## Ag1 Au3 Hg4 S1 Se3 (space group P1)
r²SCANh results
remark: doubtful: it includes the strain energy of another functional's geometry
alloy formation enthalpy from the P-1 parent compounds AgAu3Hg4S4 and AgAu3Hg4Se4: 3.077 meV atom⁻¹